cubic diamond (carbon), C-As pair (C_i–As_C), charge 0, Cs symmetry, local vibrational mode: the highest of 4 found about its light atoms, mainly a stretch of C-C
functional: PBEsol at r2SCAN's lattice
remark: the defect's name may not fit its relaxed structure; the defect has a further local mode, which wasn't calculated
wave number within the harmonic approximation: 1816 cm-1

polar orthorhombic (Pca21) Hf0.5Zr0.5O2 with Al on 6.25% of the cation sites and compensating vacancies on 1.56% of the O sites, Hf15Zr15Al2O63 SQS (one configuration), (001) film, in-plane strain 0% biaxial, single domain, long axis labelled 1, polarization axis labelled 3 with its sense taken from the fluorite parent
functional: r2SCAN+rVV10
remark: not checked against measurements
elastic stiffness constant C44: 71 GPa
elastic stiffness constant C55: 59 GPa
elastic stiffness constant C66: 102 GPa

gas-phase dissociative ionization e⁻ + OsMe2 → OsMe + CH3⁺ + 2 e⁻
functional: B2GP-PLYP-D3(BJ)//ωB97X-D3(BJ)
remark: not checked against measurements
thermochemical threshold at 0 K: 12.48 eV

Ga3≡N• dangling bond near the HfO2/GaN(0001) interface, within the GaN layer, 1.3 Å from interface 2, where its N-polar (000-1) surface meets HfO2, E_F at the GaN VB edge, molecular H2 reference state
functional: DFT-HSE06
remark: one site in one model; the defect moves or rebonds away from this site; not checked against measurements
formation energy of the charge state +1 defect from the hydrogen-passivated site: 0.87 eV

hydroxylated monoclinic HfO2(-111), with 2.3 terminal OH and 2.3 bridging OH per nm², reaction aniline → NHPh* + H* (by N-H scission), 1.31 nm² cell
functional: optB88-vdW//r2SCAN+rVV10
remark: r2SCAN+rVV10 missed its lab check on barriers; the adsorbed and transition states count from slightly different forms of the surface; the reference surface relaxed to a lower form; the surface rearranged as it relaxed
E_TS − E_IS, with the adsorbed state as initial state (IS): 0.95 eV

hydroxylated α-quartz SiO2(0001) with 9.7 geminal silanols per nm², after adsorption of 4.2 HCl per nm², surface area of 1.44 nm² per cell
functional: r2SCAN+rVV10
mean Bader charge before modification of surface O bonded to 1 H of the added atoms: -1.47 e
post-modification mean Bader charge of surface O bound to 1 added H: -1.45 e

Si₂Ge≡Si• centre near the interface of SiO2 on Si0.5Ge0.5(001) pseudomorphically strained to Si, 0.8 Å into the Si0.5Ge0.5 from interface 2, total charge 0, reaction: Si• + H2O → Si-OH + H
functional: DFT-HSE06
remark: one path at one site in one model; the bonds that change differ from those named; the released atom ends up bonded, not free; an end point may not be fully relaxed; not checked against measurements
forward barrier height: 1.14 eV
backward barrier: 1.58 eV
reaction energy: -0.44 eV

*CH3C + *O → *CH2C + *OH on Mo(110)
functional: optB88-vdW//rev-vdW-DF2
remark: the same calculation in rev-vdW-DF2 missed its lab check
activation energy relative to the separately adsorbed reactants: 1.67 eV

amorphous MoO3 slab with a surface OH density of 4.1 per nm², modeling the native oxide on molybdenum, reaction O-H* + Hf(NO3)4 → O-Hf(NO3)3* + HNO3, supercell area 1.46 nm², p_gas = 10 Pa
functional: transition-state theory on ωB97M-V//r2SCAN+rVV10
remark: r2SCAN+rVV10 missed its lab check on sticking probabilities; a structure isn't fully relaxed; one patch of a glass that a learned potential made
log10 of net reaction events per site per second at 150 °C, disregarding competing reactions: 1.8
log10 of net reaction events per site per second at 250 °C, disregarding competing reactions: 1.3
log10 of net reaction events per site per second at 350 °C, disregarding competing reactions: 0.9
log10 of net reaction events per site per second at 450 °C, disregarding competing reactions: 0.7

a-TiO2 with an OH site density of 4.1 sites/nm², reaction [C6H6N]* + Ru(tmm)(CO)3 → [C6H6N]Ru(tmm)(CO)2* + CO (Ru(tmm)(CO)3 = tricarbonyl(trimethylenemethane)ruthenium) at a full inhibitor layer of aniline (bound by aniline + OH* → C6H6N* + H2O; 2.7 per nm²), supercell area 1.46 nm², p_gas = 10 Pa
functional: transition-state theory on HSE06-D3(BJ)//r2SCAN+rVV10
remark: not checked against measurements; an unconfirmed saddle; one patch of a glass that a learned potential made; with estimated vibrations
decadic logarithm of the rate coefficient in s⁻¹ for reaction out of the adsorbed state at 250 °C: -6.1

an isolated pair of neutral Ba and Pb atoms, lowest electronic state found
functional: scalar-relativistic r2SCAN
ε_HOMO(R = 2.6 Å): -2.89 eV
ε_HOMO(R = 2.8 Å): -2.65 eV

gaseous Mo(CO)2(NH3), name: amminedicarbonylmolybdenum
functional: binary-encounter-Bethe (BEB) theory on Hartree-Fock orbitals with an ωB97M-V threshold
remark: not checked against measurements; Hartree-Fock's electronic state may differ from DFT's; a ground state's spin is unsure
total electron impact ionisation cross-section at 50 eV: 15.9 Å²
total electron impact ionisation cross-section at 70 eV: 16.7 Å²
total electron impact ionisation cross-section at 100 eV: 16.3 Å²
total electron impact ionisation cross-section at 200 eV: 13.1 Å²
total electron impact ionisation cross-section at 500 eV: 7.82 Å²
total electron impact ionisation cross-section at 1000 eV: 4.78 Å²

B2 RuZr, r2SCAN lattice parameters and atomic positions
functional: LAK
average Fermi velocity: 8.29 ×10⁵ m/s

cluster of 4 Co atoms on a WS2 monolayer, best structure from the search, no reaction with the substrate
functional: rev-vdW-DF2
remark: the same calculation in r2SCAN+rVV10 missed its lab check; rests on an intact structure that is metastable against reacting with the surface
adatom detachment energy (one atom, final state an isolated adatom): 1.05 eV
fragmentation energy into adsorbed clusters of 2 and 2 atoms: 1.44 eV

O vacancy with 2 added H atoms near the amorphous Al2O3/amorphous InGaZnO4 interface, z = 5.1 Å into amorphous Al2O3, with z = 0 at interface 1
functional: DFT-HSE06
remark: one site in one model; a nearby site is lower; a lower state of another sort isn't counted; a lower structure may be missing; not checked against measurements
total binding energy with respect to 2 isolated H atoms (positive = stable), with the charge state held at +2: 5.58 eV
E_b relative to 2 free H atoms (positive if bound), E_F at the CBM of a-InGaZnO4: 5.58 eV

phase change W2Br8S2 (solid) → W2Br8S2 (gas), molecular crystal, SG P21/c, 2 f.u./primitive cell
functional: r2SCAN-D4//rev-vdW-DF2
remark: the same calculation in rev-vdW-DF2 missed its lab check on differences between like compounds
sublimation energy at 0 K without ZPE: 142.9 kJ mol⁻¹
latent heat of sublimation at 298 K: 137.9 kJ mol⁻¹
D4 dispersion contribution to the static sublimation energy: 91.7 kJ mol⁻¹

gaseous SnS2, name: tin disulfide
functional: B2GP-PLYP-D3(BJ)//ωB97X-D3(BJ)
remark: not checked against measurements; spin-contaminated
VIE: 9.66 eV

Al(OH) + F⁻ channel of DEA to gaseous AlF(OH)
functional: B2GP-PLYP-D3(BJ)//ωB97X-D3(BJ)
remark: not checked against measurements
thermochemical threshold at 0 K: 1.29 eV

gaseous Ta(CF3)F4⁺, doublet, cation of: tetrafluoro(trifluoromethyl)tantalum
functional: ωB97X-D3(BJ)
Hirshfeld spin density on each terminal F of the central Ta atom: 0

3C-SiC (F-43m) with Ge on 1.56% of the Si sites (7.6×10²⁰ cm⁻³), periodic array of neutral dopants, at the undoped r2SCAN lattice, no spin-orbit coupling
functional: LAK on r2SCAN geometries
remark: the same calculation in HSE06 missed its lab check
calculated doping-induced band gap change between the host-like band edges: 0.003 eV

an adlayer of CH3 on Si-terminated IrSi(011) (axes b < a < c), 1.57 nm² cell
functional: RPBE//rev-vdW-DF2
remark: not checked against measurements; a forced packing, past saturation
ΔE_ads per adsorbate (mean, 11.4 nm^-2, negative = exothermic): -1.12 eV
ΔE_ads per adsorbate (mean, 12.1 nm^-2, negative = exothermic): -0.96 eV

amorphous In-Zn-O with In:Zn = 1:5, 12 In atoms, quenched, defect-free, sample ID 1
functional: DFT-r2SCAN
remark: not checked against measurements; a learned potential made the glass
one-sigma scatter of initial-state 1s BE shifts among In atoms: 0.18 eV
lowest initial-state In 1s BE shift relative to the site average: -0.31 eV
maximum ΔE_B(In 1s) (initial-state, relative to the atoms' mean): 0.21 eV

*CCCH2CH(O)O → *CCCH2CHO + *O over W(110)
functional: rev-vdW-DF2
remark: not checked against measurements
reaction energy at infinite separation of the adsorbed species: -0.81 eV

C at a subsurface interstitial site of Ru(10-10), 1.4 C/nm², most stable site at depth ≤ 2.15 Å
functional: BEEF-vdW on rescaled rev-vdW-DF2 geometries
remark: the same calculation in rev-vdW-DF2 missed its lab check on pure metals
C absorption energy relative to CH4(g) − 2 H2(g) (negative if exothermic): 2.24 eV
energy relative to adsorbed C: 0.66 eV